When S_i in Mo [Im-3m] (most favorable position, S 6-fold coordinated by Mo) is calculated with r²SCAN, the vibrational energy ħω of S in the fixed host (lowest of three modes) is 46 meV, the vibrational energy ħω of S in the fixed host (middle of three modes) is 46 meV and the vibrational energy ħω of S in the fixed host (highest of three modes) is 73 meV. We ran transition-state theory on optB88-vdW//r2SCAN+rVV10 on the reaction Hf(NO3)4 → Hf(NO3)4* (between the inhibitors) at a full inhibitor layer of acetylacetone (enol) (bound by Hacac → C5H7O2* + ½ H2; 2.5 per nm²) on bare Ru(0001) (1.57 nm² cell, gas at 10 Pa) (remark: not checked against measurements; from a constrained structure, not a true saddle; the adsorbed precursor is ionized, so this holds only at about one per cell; the inhibitors move aside, over an unknown barrier; the top may be a constrained point on the way into the layer; with estimated vibrations) and found that its log10 of the rate constant of the reaction from the adsorbed state in s⁻¹ (250 °C) is 3.8. When the gas-phase dissociative electron attachment e⁻ + Te(SiMe3)F → TeF + SiMe3⁻ is calculated with r2SCAN-D4//ωB97X-D3(BJ) (remark: not checked against measurements), the thermochemical threshold energy at 0 K is 2.03 eV. When an extra Sn atom in amorphous sp²-bonded BN (charge +1, mean over cells) is calculated with r²SCAN (remark: not checked against measurements; the glass is a bond-switching model; a lower path may be missing; may be too low, as a lower state was found; charge or spin leaves the guest in some cells), the barrier to migrate 10 Å from its lowest site is 3.34 eV. We ran DD-PBE0 on HSE06 geometries on Al on Si's site next to N on O's site in alpha-quartz SiO2 [P3221] (charge 0, spin 1, about C1 symmetry, nucleus: N with 1 Si at 1.77 Å and 1 Al at 1.93 Å, part of the defect and with the most spin) and found that its isotropic ¹⁴N hyperfine coupling a is 26.8 MHz, its axial ¹⁴N hyperfine coupling b (A∥ = a + 2b) is -22.4 MHz, its quadrupole coupling eQVzz/h of ¹⁴N is -5.44 MHz and its net spin on the atom (in its Voronoi cell) is 1.847 electrons. We ran rev-vdW-DF2//r2SCAN+rVV10 on the reaction O-H* + HfCl4 → O-HfCl3* + HCl on amorphous Al2O3 with 7.2 OH/nm² (supercell area of 1.11 nm²) (remark: r2SCAN+rVV10 missed its lab check on barriers; one patch of a glass that a learned potential made; other bonds change too; the saddle may be that of another motion; the slab has a lower form) and found that its transition-state energy (relative to the separated reactants) is -1.32 eV. We ran rev-vdW-DF2 on a cluster of 5 Pt atoms on graphene (most stable configuration found, no reaction with the surface) (remark: the same calculation in r2SCAN+rVV10 missed its lab check; the program warned about an electronic state) and found that its binding energy per atom against free atoms (positive if bound) is 3.52 eV. When an In atom (neighbours O at 2.05, 2.13, 2.13, 2.22 and 2.29 Å; nearest metal Ga at 3.27 Å; 2.25 Å from the defect) at an O vacancy (charge +1; the missing O was bonded to 4 In; nearest metals In at 2.2 Å, In at 2.3 Å, In at 2.3 Å, In at 2.4 Å and In at 3.6 Å) in amorphous oxide of In and Ga in the atomic ratio 3:1 is calculated with HSE06 on r2SCAN geometries (remark: not checked against measurements; a learned potential made the glass; it may ionize in a larger cell; this method's Ga and In couplings were 30 to 70% too small in two measured radicals; the isotropic part lacks core polarization; this form is never the stable one in HSE06), the isotropic ¹¹⁵In hyperfine coupling is 580 MHz, the principal ¹¹⁵In hyperfine value (smallest in size) is 559 MHz, the principal ¹¹⁵In hyperfine value (middle in size) is 561 MHz and the principal ¹¹⁵In hyperfine value (largest in size) is 621 MHz. We ran scalar-relativistic CCSD(T) on a free pair of neutral chlorine and ruthenium atoms (lowest-energy state found, zero impact parameter, as a function of c.m. collision energy) (remark: not checked against measurements) and found that its distance of closest approach (at 1000 eV) is 0.554 Å and its distance of closest approach (at 3000 eV) is 0.3793 Å. When substitutional Pt at a top-layer Ni site of the Ni-terminated δ-Ni2Si(100) surface (lattice parameters b < a < c) is calculated with r2SCAN+rVV10 on rescaled rev-vdW-DF2 geometries (remark: the same calculation in rev-vdW-DF2 missed its lab check on pure metals; run without spin, though it may be magnetic), the segregation energy (from the like site 4.4 Å deep, negative if this site is favored) is -0.43 eV. We ran rev-vdW-DF2 on cyclo[CH2CH2CH2CH2CH2CH2] adsorbed on N/Ti-terminated TiN(100) (remark: this method missed its lab check) and found that its adsorption energy (negative if bound) is -0.47 eV and its formation energy (against CH4(g) and H2(g)) is 3.34 eV. When a freestanding ZrO2 membrane with (101) faces and 5 cation layers, derived from the tetragonal P42/nmc polymorph ((a, b, c) = (3.6, 3.6, 5.2) Å for indexing, bare slab in a (2 × 1) simulation cell) is calculated with r2SCAN+rVV10 (remark: the same calculation in HSE06 missed its lab check; the k-mesh can miss a band edge), the ionisation energy (from the bulk band edge, mean of both faces) is 7.58 eV. We ran r2SCAN+rVV10 on the rearranged hydroxylated (OH-terminated) hexagonal La2O3(0001) surface at an adsorbed HF coverage of 5.0 nm⁻² (cell area 1.20 nm²) (remark: a rebuilt layer, which a real surface needn't reach; from a provisional projection) and found that its mean ICOHP of the intact back bonds to O before the modification (surface La bonded to 1 F of the added atoms) is -3.18 eV and its mean ICOHP of the intact back bonds to O after the modification (surface La bonded to 1 F of the added atoms) is -2.80 eV. We ran HSE06 on r2SCAN geometries on bulk GaAs (F-43m) in which C substitutes for 6.25% of the As (N_C = 1.4×10²¹ cm⁻³) (neutral dopants on a regular lattice, r2SCAN cell of the dopant-free crystal, SOC off) (remark: this method missed its lab check) and found that its rise of the absorption edge (undoped host with as many holes in rigid bands) is 0.652 eV, its optical effective mass (undoped host with as many holes in rigid bands) is 0.428 m_e and its unscreened plasma energy (undoped host with as many holes in rigid bands) is 2.10 eV. We ran CCSD(T)//ωB97X-D3(BJ) on the gas-phase dissociation Se(NH2)(NEtMe) → Se(NEtMe) + NH2 (remark: not checked against measurements) and found that its bond dissociation energy at 0 K is 2.23 eV. When vacancy-compensated Al-doped ZrO2 (monoclinic, P21/c) with 6.25% Al on cation sites and 1.56% vacancies on O sites (εxx = εyy = +1% referred to the polar phase's (001) plane, this phase's own lowest-energy orientation, one SQS realization, Zr30Al2O63) is calculated with HSE06 on r2SCAN+rVV10 geometries (remark: not checked against measurements), the energy relative to the polar Pca21 film is -61.6 meV per formula unit. When an O atom (bonded to 2 In and 2 Zn at 1.95 to 2.30 Å) in amorphous In-Zn oxide (In:Zn = 5:1) (defect-free, quenched sample 1) is calculated with r²SCAN (remark: such values missed their lab check; a learned potential made the glass), the quadrupole coupling C_Q of ¹⁷O is 1.30 MHz and the field-gradient asymmetry η is 0.36. When a Br atom (in Br3Hf; bonded to Hf; accepting an H bond from N; one of 3 alike) of the adsorbed product of the step N-H* + HfBr4 → N-HfBr3* + HBr on (0001)-oriented β-Si3N4 with surface concentrations of 6.0 × 10¹⁴ NH2/cm² and 6.0 × 10¹⁴ NH/cm² (0.67 nm⁻² coverage) is calculated with HSE06 ΔSCF on r2SCAN+rVV10 geometries (remark: its lab check passed, but had no case like this; the product may have lower forms), the core-level Br 3d5/2 binding energy (from the vacuum level of the adsorbate-free surface, calibrated to one measured line) is 72.03 eV. When the etch reaction AlF3(s) + 3 H(Me2amd)(g) → Al(Me2amd)3(g) + 3 HF(g) (Me2amd = N,N'-dimethylacetamidinate) of bulk solid AlF3 [R-3c] is calculated with ωB97M-V//r2SCAN+rVV10 (remark: only r2SCAN+rVV10 has a lab check's verdict), the overall reaction energy per atom removed is 4.20 eV. We ran DD-r2SCAN on Ge_N in 2H-AlN (net spin moment: 1 μB for charge 0, 0 μB for charge -1) (remark: such barriers missed their lab check, and real ones can be far lower) and found that its classical capture barrier from the configuration-coordinate curves (electron capture at charge 0) is 2.07 eV and its Marcus capture barrier (electron capture at charge 0) is 2.03 eV. We ran GGA-PBEsol on the band of the antisymmetric C-H stretch of CH3 bonded to N (the lower in wavenumber of 2 such; 2 modes per cell) at the reacting site after the step SiMe3(NMe2) → SiMe3* + NMe2* on clean p(2×2)-reconstructed Si(100) surface with asymmetric dimers (simulation cell of 1.2 nm²) (remark: not checked against measurements; the product may have lower forms; rough, from few k-points) and found that its infrared intensity (per cell, summed over both in-plane directions) is 120 km/mol. When an isolated pair of neutral Rh and Tl atoms (lowest electronic state found, relative to the separate atoms) is calculated with scalar-relativistic r2SCAN (remark: not checked against measurements; lacks spin-orbit coupling, which matters here), the interaction energy (1.1 Å apart) is 192.2 eV, the interaction energy (1.2 Å apart) is 125.3 eV, the interaction energy (1.3 Å apart) is 81.79 eV, the interaction energy (1.4 Å apart) is 52.85 eV, the interaction energy (1.5 Å apart) is 33.68 eV and the interaction energy (1.6 Å apart) is 20.97 eV. When Hf0.5Zr0.5O2:Ti (Pca2₁, Ti on 3.12% of cation sites) (zero stress, single Zr16Hf15TiO64 SQS, lowest-energy unconstrained switching path found, 32 f.u. reversed) is calculated with DFT-LDA (remark: not checked against measurements; its saddle is one of uniform reversal), the switching barrier is 50.6 meV per formula unit. We ran r2SCAN on r2SCAN+rVV10 geometries on one Cl2 molecule in amorphous silicon oxycarbide with 9% C and no H (modelled as Si42C10O64) (remark: not checked against measurements; the glass is a bond-switching model; for the intact gas, which may also react with the glass; may be too low, as a cell with no path isn't counted; in some cells the top is approximate, as no saddle converged) and found that its barrier to permeation (highest point of the easiest path through the glass, relative to the free gas, median over 4 cells) is 1.25 eV and its barrier to diffusion (highest point of the easiest path through the glass, relative to the lowest site, median over 4 cells) is 1.48 eV.